ordered In0.1875Ga0.8125 in Pmm2, no. 25 was studied in DFT-r2SCAN, where its average In Bader charge equals 0.27 e and its average Ga Bader charge equals -0.06 e.

Within DFT-r2SCAN, CoNiP in F-43m is found to have a Bader volume averaged over Co sites of 10.6 Å³, a Bader volume averaged over Ni sites of 10.7 Å³ and a Bader volume averaged over P sites of 13.1 Å³.

FrTiSe2 in C2/c was studied in r²SCAN+rVV10, where its magnetic moment equals 0.0 μ_B/atom.

Within r²SCAN+rVV10, ordered LaSb0.25P0.75 in Pmmm, no. 47 is found to have a volume-normalized absorption cross section of a small nanosphere in water (400–700 nm) of 11 μm²/μm³ and a volume-normalized absorption cross section of a small nanosphere in water (700–1350 nm) of 4.9 μm²/μm³.

Within DFT-r2SCAN, Sc2Ir3Si4 in Cmce, no. 64 is found to have a R(450 nm) of 40 %, a R(550 nm) of 46 %, a R(633 nm) of 50 % and a R(650 nm) of 52 %.

RhPb in P6/mmm was studied in DFT-r2SCAN, where its average Rh Bader charge equals -0.42 e and its average Pb Bader charge equals 0.42 e.

Sc5SiS5 in C2/m, no. 12 was studied in DFT-r2SCAN, where its principal EFG component Vzz at the Si site equals -0.44 ×10²¹ V/m² and its quadrupole asymmetry parameter for silicon equals 0.99.

Zr5GeBi3 in P63/mcm, no. 193 was studied in DFT-r2SCAN, where its unscreened intraband plasma energy equals 2.63 eV, its smallest principal Drude plasma energy ħω_p equals 2.29 eV, its lowest bulk plasmon energy equals 17.03 eV, its −Re(ε)/Im(ε) at a wavelength of 633 nm equals 0.03, its percentage of solar radiation absorbed by an opaque slab equals 44 % and its daylight transmittance of a 10 nm film equals 28 %.